Computed values

## tetragonal zirconium monotelluride in P4/nmm, tetragonal
PET-MAD-S 1.6+D3(BJ) (machine-learned potential) results
ΔEf: -1.07 eV per atom